tetragonal Pd6GaGe (space group P4/mmm, no. 123) was studied in r²SCAN, where its germanium 4s occupation number per atom equals 1.5, its Ge 4s-band center vs. EF (occupied states) equals -8.27 eV, its germanium 4p occupation number per atom equals 2.5 and its Ge 4p-band center vs. EF (occupied states) equals -4.30 eV.

Within r²SCAN, tetragonal Sr2NiZn3Ga4 (space group P-4m2, no. 115) is found to have a formation enthalpy of -0.38 eV per atom.